DFT results

Q: What does r2SCAN give for C8 Lu1 Mo4 Sc3 (P3m1)?
A: The enthalpy of formation is -0.43 eV atom⁻¹.